DFT results

When interstitial O near the interface of amorphous HfO2 on monolayer WS2 (0.1 Å into the monolayer WS2 from interface 1, bonded to 1 S at charge 0, bonded to 1 H + 1 Hf at charge -2) is calculated with TASK (remark: one site in one model; the defect moves or rebonds away from this site; the same calculation in HSE06 missed its lab check), the transition level above valence band of monolayer WS2 (0/-2) is 1.05 eV.